At the scalar-relativistic r2SCAN level, an isolated pair of neutral Sn and Tl atoms (lowest electronic state found, relative to the separate atoms) (remark: not checked against measurements; lacks spin-orbit coupling, which matters here) shows an interatomic potential energy U(r) at r = 1.2 Å of 145.2 eV, an interatomic potential energy U(r) at r = 1.3 Å of 93.78 eV, an interatomic potential energy U(r) at r = 1.4 Å of 60.72 eV, an interatomic potential energy U(r) at r = 1.5 Å of 39.38 eV, an interatomic potential energy U(r) at r = 1.6 Å of 25.46 eV and an interatomic potential energy U(r) at r = 1.8 Å of 10.25 eV. According to scalar-relativistic Hartree-Fock, an isolated pair of neutral Be and Sb atoms (lowest electronic state found, relative to the separate atoms) (remark: not checked against measurements) has an interatomic potential energy U(r) at r = 0.9 Å of 69.21 eV, an interatomic potential energy U(r) at r = 1 Å of 46.51 eV, an interatomic potential energy U(r) at r = 1.1 Å of 32.21 eV, an interatomic potential energy U(r) at r = 1.2 Å of 22.74 eV, an interatomic potential energy U(r) at r = 1.3 Å of 16.18 eV and an interatomic potential energy U(r) at r = 1.4 Å of 11.54 eV.